HSE03 run on ZrNb2Mo (1 1 0) (P4/mmm), 9.1 Å film finished: calculated Eg = 0.00 eV
r²SCAN run on CaPtPdIn (1 1 0) (F-43m), 7.1 Å film finished: work function = 3.41 eV